## CdGa2Se2S2 [C2, monoclinic]
the study of doping limits (r2SCAN, against HSE06's band edges) results
n-type doping limit (E_CBM − EF): 0.178 eV
VBM-referenced Fermi energy at the hole-doping limit: 0.81 eV

## Tl2Hg3S4 [C2/c]
r2SCAN+rVV10 results
elastic shear modulus: 14 GPa
elastic modulus (E): 36 GPa

## YNiGe2 [Cmcm, orthorhombic]
r2SCAN meta-GGA results
formation enthalpy: -0.74 eV per atom

## Co23Rh24InAs24 [Pm, monoclinic]
r2SCAN meta-GGA results
bulk modulus K: 192 GPa